Computed values

Q: What does r2SCAN meta-GGA give for a Ga atom (bonded to 5 O; 3.73 Å from the defect) at interstitial H (charge -1; as H on metal; nearest metals Ga at 1.6 Å, Ga at 2.5 Å, Zn at 2.6 Å, Ga at 2.9 Å and Ga at 3.1 Å) in amorphous gallium-zinc oxide (2:1 Ga:Zn) (remark: not checked against measurements; a learned potential made the glass; usually not the lowest form at this charge; without the cell's charged background, about 0.2 eV higher per unit of positive charge; with the core hole its sign may differ)?
A: The initial-state Ga 1s binding-energy shift (relative to its element's mean in the defect-free film) is -0.12 eV and the initial-state Ga 1s binding-energy shift (relative to the same atom without the defect) is -0.26 eV.